Calculated properties

hydroxylated monoclinic HfO2(-111) with terminal and bridging OH densities of 2.3 and 2.3 nm⁻² respectively, band of the antisymmetric Mo-F stretch of F bonded to Mo (one mode per cell) at the reacting site before the step O-MoF5* + H2O → O-MoF4(OH)* + HF (earlier: MoF6 binds at O-H and loses F as HF), 1.3 nm² cell / DFT-PBEsol (remark: not checked against measurements; other bonds also changed, which the equation doesn't show) / infrared intensity (per cell, field normal to the surface) 0.0 km/mol
α-cristobalite SiO2(101) with 4.9 single silanols per nm², band of the skeletal bend at SiH bonded to two N and O (mixed with the skeletal bend at N bonded to two C, Hf and Si; one mode per cell) at the reacting site after the step Hf-O-H* + SiH(NMe2)3 → Hf-O-SiH(NMe2)2* + HNMe2 (earlier: HfCl4 binds at O-H and loses Cl as HCl, then H2O replaces the grafted group's Cl with OH, releasing HCl (three times)), 1.6 nm² cell / DFT-PBEsol (remark: not checked against measurements; the product may have lower forms) / infrared intensity (per cell, field normal to the surface) 2.3 km/mol
otherwise hydrogen-terminated Si(110) surface, band of the bend of SiH bonded to Ge and two Si (2 modes per cell) beside the reacting site before the step AsH3(g) → AsH2* + H* (at two bonded surface atoms (bare Ge and bare Ge)), 1.3 nm² cell / r2SCAN+rVV10 (remark: not checked against measurements) / infrared intensity (per cell, field normal to the surface) 1.8 km/mol
(0001)-oriented β-Si3N4 with 6.0 NH2 and 6.0 NH surface species per nm², band of the rock of CH3 bonded to C (mixed with the rock of CH2 bonded to C and N; the lower in wavenumber of 2 such; one mode per cell) at the reacting site before the step N-Hf(NH2)(NEtMe)2* + NH3 → N-Hf(NH2)2(NEtMe)* + HNEtMe (earlier: Hf(NEtMe)4 binds at N-H and loses NEtMe as HNEtMe, then NH3 replaces the grafted group's NEtMe with NH2, releasing HNEtMe), 1.5 nm² cell / r2SCAN+rVV10 (remark: not checked against measurements) / infrared intensity (per cell, field normal to the surface) 1.9 km/mol
amorphous InGaZnO4 surface with 6.9 OH groups per nm², band of the bend of OH bonded to two Zn (the lower in wavenumber of 2 such; one mode per cell) at the reacting site after the step O-H* + O-SiH2(NEt2)* → (O)2SiH2* + HNEt2 (earlier: SiH2(NEt2)2 binds at O-H and loses NEt2 as HNEt2), 1.2 nm² cell / DFT-PBEsol (remark: not checked against measurements; one small patch, and a learned potential made the glass; the product may have lower forms; rough, from few k-points) / infrared intensity (per cell, summed over both in-plane directions) 9.9 km/mol
clean Ru(0001) surface, band of the C-C stretch of CH bonded to two C (mixed with the bend of CH bonded to two C and Ru; C-C stretch of CH bonded to two C and Ru; one mode per cell) at the reacting site before the step C5H5* + H* → CpH (earlier: CpH dissociates at a bond to H), 1.0 nm² cell / r2SCAN+rVV10 (remark: not checked against measurements) / infrared intensity (per cell, field normal to the surface) 0.0 km/mol
Mo(110)-(2×1)-O surface, 0.5 ML O in threefold hollows, band of the Si-O stretch of O bonded to three Mo and Si (mixed with the symmetric Mo-O stretch of O bonded to three Mo and Si; one mode per cell) at the reacting site after the step SiMe3(NMe2) → SiMe3* + NMe2*, 1.1 nm² cell / rev-vdW-DF2 (remark: not checked against measurements; the product may have lower forms) / infrared intensity (per cell, field normal to the surface) 79 km/mol